DFT results

| Crystal | Symmetry | Case | Method | Remark | Result | experiment |
|---|---|---|---|---|---|---|
| θ-Al2Cu | No. 140 | - | r²SCAN+D3(BJ) | doubtful: it includes the strain energy of another functional's geometry | ΔEf -0.15 eV/atom | formation enthalpy = -9.75 kcal/mol (298 K) |
| Sn3PtS2Se6 | - | two-dimensional (2D) nanosheet | PBEsol | - | ΔE_mix vs. isostructural 2D Pt2SSe3 and 2D Sn2SSe3 -13.2 meV per atom | - |